First-principles data

T2-V<sub>5</sub>B<sub>2</sub>Si by r²SCAN => ΔE<sub>f</sub> -0.75 eV per atom